First-principles data

| Crystal | Space group | Case | Method | Remark | Substitution energy [eV] |
|---|---|---|---|---|---|
| V2SiN2S2 | P-6m2 | O substituting for N (3-fold site), under -2.4% of biaxial strain in the (0001) plane (on the ordered crystal's own axes), 1 in 8 | GGA-PBE | - | 0.40 |
| Ca3NbO4 | Pm-3m | Mg substituting for Ca, 1 in 12 | r2SCAN+SOC | doubtful: it includes the strain energy of another functional's geometry | 0.93 |
| trigonal LiCrPBr | P3m1 | S replacing Br, 1 out of 9 | GGA-PBE | doubtful: it includes the strain energy of another functional's geometry | 0.25 |
| rhombohedral ordered Sn0.5Ge0.5S0.5Te0.5 | R3m | In replacing Ge, 1 out of 7 | r2SCAN+rVV10 | doubtful | -0.31 |